According to HISS, near-interfacial arsenic vacancy in the Al<sub>2</sub>O<sub>3</sub>/In<sub>0.5</sub>Ga<sub>0.5</sub>As(110) system (3.1 Å into the In0.5Ga0.5As from interface 1, the upper (110) face of In0.5Ga0.5As against Al2O3, at a site bonded to 2 Ga + 2 In) (remark: one site in one model; shallow levels aren't counted; includes a wider rearrangement of the stack) has a thermodynamically stable charge state for E<sub>F</sub> at the In<sub>0.5</sub>Ga<sub>0.5</sub>As valence band maximum of 1 e and a thermodynamically stable charge state at E<sub>F</sub> = E<sub>CBM</sub> in In<sub>0.5</sub>Ga<sub>0.5</sub>As of -1 e.